Computed values

- beta-trisilicon tetranitride, Nb substitutional on Si (Nb_Si), 8.33% Nb substitution: DFT (r2SCAN) calculated widest gap near the Fermi level 2.210 eV, calculated gap between filled and empty levels 0.537 eV; vs lab value: undoped Si3N4 (amorphous): band gap = 5.0 eV (298 K)
- Sc₆RhAs₂(101̄0) in P6̄2m, 12.7 Å thick film: DFT (PBEsol) surface energy 1.07 J/m2
- SrAgAl₂Si(010) in Imm2, 8.8 Å thick film: vdW-DF-C09 density of states within about 0.2 eV of the Fermi level 0.342 states/eV per atom
- β-indium(II) selenide, Zn substitutional on Se (Zn_Se), 1 of 16 replaced: r²SCAN+rVV10 (remark: doubtful) substitution energy 3.17 eV